Calculated properties

| formula | system | theory | remark | ¹⁴N nuclear quadrupole coupling constant [MHz] | Voronoi spin population of the atom [electrons] |
|---|---|---|---|---|---|
| alpha-gallium mononitride | Ca-F pair (Ca_{Ga}–F_{N}), charge 0, spin 1/2, about C1 symmetry, nucleus: N with 4 Ga at 1.95 to 1.96 Å, 1.96 Å from the atom with the most spin | r²SCAN on HSE06 geometries | this charge is never the stable one | 0.09 | 0.048 |
| 2H-aluminium nitride | Na at the Al position, charge 0, spin 1, about Cs symmetry, nucleus: N with 3 Al at 1.81 to 1.82 Å and 1 Na at 2.15 Å, 3.6 Å from the atom with the most spin | r²SCAN on HSE06 geometries | - | -0.18 | 0.101 |